Simulation summary

Formula	Symmetry	System	Method	Density of states within about 0.2 eV of the Fermi level [states/eV per atom]
AuCu$_{2}$Zn$_{5}$	No. 139	on the lattice of Pd5AuCu2	WC	0.250
NW$_{3}$	No. 182	-	r2SCAN	0.481